Simulation summary

Ru2NbTa3 (space group C2/m) was studied in MACE-MPA-0 (machine-learned potential), where its E_f equals -0.28 eV/atom.

Cd4SSeTe2 (space group C2/m) was studied in vdW-DF2, where its cell volume per atom equals 28.6 Å³/atom.

Within DFT-PBEsol, Ta5Pb (space group Cmmm) is found to have a Debye temperature derived from elastic moduli of 250.8 K.

Within DFT-PBEsol, CuK4Br5 (space group R3m) is found to have an E_f of -1.37 eV/atom.